Formula  Space group  System  Functional  Remark  Result
Ir12CoRu2  I4/m  -  r²SCAN  -  density of states within about 0.4 eV of the Fermi energy 0.902 states/eV per atom; spin polarization near the Fermi level -1.98 %; maximum local spin moment 1.963 Bohr magnetons; mixing energy relative to Ir<sub>4</sub>Co and Ir<sub>4</sub>Ru in the I4/m structure 5.645 meV/atom
(10-11)-oriented trigonal Hf<sub>2</sub>CN<sub>4</sub> surface  P-3m1  film thickness 5.7 Å  HISS+SOC  -  computed smallest direct gap 4.511 eV
monoclinic NaO<sub>2</sub>Br  P2<sub>1</sub>/c  neutral oxygen vacancy (4-fold site), supercell size: 32 atoms, reference: pure elements  HSE06  doubtful: it includes the strain energy of another functional's geometry  ΔE<sub>f</sub> 0.02 eV
monoclinic ZrTiN<sub>2</sub>  C2  iron replacing titanium (site 2 of 3), on 1 of 8 sublattice sites  PBEsol  -  density of states within about 0.4 eV of the Fermi energy 0.383 states/eV per atom; spin polarization near the Fermi level -7.49 %; M<sub>tot</sub> per cell 3.209 Bohr magnetons; maximum local spin moment 2.885 Bohr magnetons
rhombohedral Li<sub>4</sub>CdP<sub>2</sub>  R-3m  neutral lithium vacancy (6-fold site), calculated in a cell of 28 atoms  PBEsol  doubtful  M<sub>tot</sub> per cell 0.256 Bohr magnetons; maximum local spin moment 0.030 Bohr magnetons
Cd4SeTe3  P-4m2  -  PBEsol  -  lattice parameter a 4.530 angstrom; unit cell dimension c 12.73 angstrom
(10-11)-oriented rhombohedral Ti<sub>2</sub>Cr<sub>2</sub>C<sub>3</sub> surface  R-3m  film thickness 12.7 Å  r²SCAN  doubtful: the reference from which the result counts may be unsound  surface energy per unit area 2.47 J m-2
(11-20)-oriented rhombohedral Pb<sub>5</sub>Se<sub>2</sub>Te<sub>3</sub> surface  R-3m  film thickness 6.7 Å  HSE06  -  surface energy per unit area 0.43 J m-2
PdNi4S8  F-43m  (001) surface, 4.7 Å film  PBEsol  -  E<sub>vac</sub> − E<sub>VBM</sub> 5.39 eV
Ti5Ge3  P63/mcm  Cu substituting for Ti (15-fold site), 1 in 20  r2SCAN+D3(BJ)  -  density of states within about 0.4 eV of the Fermi energy 0.636 states/eV per atom
cubic TiNiCo<sub>6</sub>  Fm-3m  -  OFR2  doubtful  mean atomic volume 10.8 Å³/atom
monoclinic Cu<sub>2</sub>HgGeTeS<sub>3</sub>  Cm  -  HSE12  -  median photon energy of the optical transitions 4.861 eV
trigonal Cs<sub>3</sub>ClBr<sub>2</sub>  P-3m1  -  HSE06  -  computed energy band gap 5.54 eV
ScHfZn2  -  (110) film, about 9 Å thick, with Zr for the outermost Hf  PBEsol  -  density of states within about 0.2 eV of the Fermi energy 0.937 states/eV per atom
orthorhombic In<sub>2</sub>GaAl<sub>4</sub>P<sub>7</sub>  Imm2  thallium replacing indium, on 1 of 4 sublattice sites  r²SCAN  -  lattice parameter a 3.954 angstrom; length of lattice vector b 27.71 angstrom; unit cell dimension c 5.609 angstrom; mean dopant-site bond length (CN = 4) 2.572 angstrom; relative variation of the volume per atom 0.394 %
orthorhombic TiMo<sub>2</sub>Ge<sub>6</sub>  C222  -  HSE06  -  density of states within about 0.4 eV of the Fermi energy 0.246 states/eV per atom